Calculations on an In atom (bonded to 5 O; 3.26 Å from the defect) at an O vacancy holding one H (charge +1; as H on metal; the missing O was bonded to 1 In and 3 Zn; nearest metals Zn at 1.7 Å, In at 1.9 Å, Zn at 2.2 Å, Zn at 2.7 Å and In at 3.3 Å) in a-InZnO (In:Zn = 1:2) with LAK on r2SCAN geometries (remark: such values missed their lab check, which had only other elements; a learned potential made the glass) yield an indium-115 quadrupolar coupling C_Q of 273 MHz. Calculations on an In atom (bonded to 6 O at 2.14 to 2.26 Å) in a-In–Ga–Zn–O with cation ratio In:Ga:Zn = 2:1:3 (sample 3, generated by quenching, no defect introduced) with r2SCAN with semicore states (remark: such values missed their lab check, which had only other elements; a learned potential made the glass) yield an indium-115 quadrupolar coupling C_Q of 168 MHz. With DFT-r2SCAN, we obtain for an In atom (bonded to 6 O; 3.65 Å from the defect) at an O vacancy holding one H (charge -1; as H on metal; the missing O was bonded to 1 In and 2 Ga; nearest metals Ga at 1.7 Å, In at 1.8 Å, Ga at 2.1 Å, Ga at 3.0 Å and Ga at 3.5 Å) in a-In–Ga–Zn–O with cation ratio In:Ga:Zn = 2:3:1 (remark: such values missed their lab check, which had only other elements; a learned potential made the glass; the structure isn't a minimum in HSE06; metals trap two of the electrons, and in HSE06 such forms are almost never as stable as charge +1; includes a lasting rearrangement of the glass) an indium-115 quadrupolar coupling C_Q of 206 MHz and a quadrupolar asymmetry of 0.21. Calculations on an In atom (bonded to 5 O at 2.07 to 2.30 Å) (the 2nd highest in coupling of 3 such) in a-In–Ga–Zn–O with cation ratio In:Ga:Zn = 3:2:1 (sample 3, generated by quenching, no defect introduced) with LAK on r2SCAN geometries (remark: such values missed their lab check, which had only other elements; a learned potential made the glass) yield an indium-115 quadrupolar coupling C_Q of -165 MHz. Calculations on an In atom (bonded to 6 O; to 5 O without the defect; 3.61 Å from the defect) at interstitial H (charge +1; as a hydroxyl; nearest metals In at 2.6 Å, In at 2.7 Å, In at 2.8 Å, In at 2.9 Å and In at 2.9 Å) in a-In2O3 with LAK on r2SCAN geometries (remark: such values missed their lab check, which had only other elements; a learned potential made the glass) yield an indium-115 quadrupolar coupling C_Q of 265 MHz. Calculations on an In atom (bonded to 6 O; 3.83 Å from the defect) at an O vacancy (charge +2; the missing O was bonded to 3 In and 1 Zn; nearest metals Zn at 1.3 Å, In at 2.3 Å, In at 2.4 Å, In at 2.9 Å and Zn at 3.2 Å) in a-InZnO (In:Zn = 5:1) with DFT-r2SCAN (remark: such values missed their lab check, which had only other elements; a learned potential made the glass; includes a lasting rearrangement of the glass) yield an indium-115 quadrupolar coupling C_Q of 166 MHz and a quadrupolar asymmetry of 0.68. With DFT-r2SCAN, we obtain for an In atom (bonded to 5 O; 2.57 Å from the defect) at interstitial H (charge +1; as a hydroxyl; nearest metals In at 2.6 Å, In at 2.7 Å, In at 2.8 Å, Zn at 3.0 Å and In at 3.1 Å) in amorphous In-Zn oxide (In:Zn = 1:1) (remark: such values missed their lab check, which had only other elements; a learned potential made the glass) an indium-115 quadrupolar coupling C_Q of 304 MHz and a quadrupolar asymmetry of 0.57. With DFT-r2SCAN, we obtain for an In atom (bonded to 6 O; 3.87 Å from the defect) at two interstitial H from a split H2 (charge 0; as one H on metal and a hydroxyl; the metals nearest to either H are In at 1.8 Å, Ga at 2.6 Å, In at 2.7 Å, In at 2.7 Å and In at 2.8 Å) in a-InGaO (In:Ga = 2:1) (remark: such values missed their lab check, which had only other elements; a learned potential made the glass) an indium-115 quadrupolar coupling C_Q of 170 MHz and a quadrupolar asymmetry of 0.65. Calculations on an In atom (bonded to 5 O at 2.06 to 2.23 Å) in a-In–Ga–Zn–O with cation ratio In:Ga:Zn = 4:1:1 (sample 7, generated by quenching, no defect introduced) with LAK on r2SCAN geometries (remark: such values missed their lab check, which had only other elements; a learned potential made the glass) yield an indium-115 quadrupolar coupling C_Q of 186 MHz. Calculations on an In atom (bonded to 5 O at 2.08 to 2.20 Å) in a-In–Ga–Zn–O with cation ratio In:Ga:Zn = 3:1:1 (sample 6, generated by quenching, no defect introduced) with LAK on r2SCAN geometries (remark: such values missed their lab check, which had only other elements; a learned potential made the glass) yield an indium-115 quadrupolar coupling C_Q of 161 MHz. Calculations on an In atom (neighbours O at 2.08, 2.13, 2.17, 2.19, 2.42 and 2.44 Å; nearest metal In at 3.27 Å; 2.18 Å from the defect) at an O vacancy (charge +2; the missing O was bonded to 4 In; nearest metals In at 2.1 Å, In at 2.2 Å, In at 2.4 Å, In at 2.6 Å and In at 3.5 Å) in a-InGaO (In:Ga = 3:1) with LAK on r2SCAN geometries (remark: such values missed their lab check, which had only other elements; a learned potential made the glass; the structure isn't a minimum in HSE06) yield an indium-115 quadrupolar coupling C_Q of 296 MHz and a quadrupolar asymmetry of 0.44. With HSE06 on r2SCAN geometries, we obtain for an In atom (with a share of the trapped electrons; neighbours O at 2.19, 2.22, 2.26 and 2.27 Å; nearest metal In at 2.85 Å; 2.15 Å from the defect) at an O vacancy (charge 0; the missing O was bonded to 3 In and 1 Zn; nearest metals In at 2.0 Å, In at 2.1 Å, In at 2.5 Å, Zn at 2.8 Å and In at 3.0 Å) in a-InZnO (In:Zn = 2:1) (remark: such values missed their lab check, which had only other elements; a learned potential made the glass; it may ionize in a larger cell; the sign means little, as η is near 1) an indium-115 quadrupolar coupling C_Q of 109 MHz and a quadrupolar asymmetry of 0.91. Calculations on an In atom (bonded to 5 O at 2.06 to 2.28 Å) in a-In–Ga–Zn–O with cation ratio In:Ga:Zn = 10:1:1 (sample 7, generated by quenching, no defect introduced) with r2SCAN with semicore states (remark: such values missed their lab check, which had only other elements; a learned potential made the glass) yield an indium-115 quadrupolar coupling C_Q of 249 MHz. With LAK on r2SCAN geometries, we obtain for an In atom (bonded to 6 O; 3.62 Å from the defect) (the higher in coupling of 2 such) at interstitial H (charge -1; as H on metal; nearest metals Ga at 1.7 Å, In at 1.9 Å, In at 2.3 Å, Zn at 3.2 Å and Ga at 3.5 Å) in amorphous In-Ga-Zn oxide (In:Ga:Zn = 3:1:2) (remark: such values missed their lab check, which had only other elements; a learned potential made the glass; usually not the lowest form at this charge) an indium-115 quadrupolar coupling C_Q of -128 MHz. With DFT-r2SCAN, we obtain for an In atom (bonded to 6 O; 3.96 Å from the defect) at an O vacancy with one H 3.9 Å away (charge -1; as H on metal; the missing O was bonded to 1 In and 2 Ga; the metals nearest to the vacant site are In at 1.4 Å, Ga at 1.7 Å, Zn at 2.2 Å, Ga at 2.8 Å and Zn at 3.6 Å) in a-In–Ga–Zn–O with cation ratio In:Ga:Zn = 1:2:1 (remark: such values missed their lab check, which had only other elements; a learned potential made the glass; metals trap two of the electrons, and in HSE06 such forms are almost never as stable as charge +1) an indium-115 quadrupolar coupling C_Q of -150 MHz and a quadrupolar asymmetry of 0.38. With HSE06 on r2SCAN geometries, we obtain for an In atom (bonded to 5 O; 3.81 Å from the defect) at an O vacancy (charge 0; the missing O was bonded to 1 In and 2 Ga; nearest metals Ga at 1.4 Å, In at 1.9 Å, Ga at 2.2 Å, In at 3.6 Å and Ga at 3.7 Å) in a-InGaO (In:Ga = 1:1) (remark: such values missed their lab check, which had only other elements; a learned potential made the glass) an indium-115 quadrupolar coupling C_Q of 219 MHz.